Simulation summary

Sr2NbTiO6 (I4/m, tetragonal)
functional: MACE-MPA-0 (machine-learned potential)
formation energy per atom: -3.12 eV/atom